Simulation summary

When Cu diffusion along the coincidence interface of Ru(0001) with TiN(001) (16:11 surface unit cells, twist angle 4.3°, in-plane strain in TiN of 3.1% and -0.2%) is calculated with r²SCAN (remark: this method missed its lab check; an idealized interface), the energy difference between substitutional Cu and the most stable state of Cu there is 0.00 eV and the relative energy of the substitutional Cu–vacancy pair on Ru sites, referenced to the most stable Cu state there is 0.46 eV.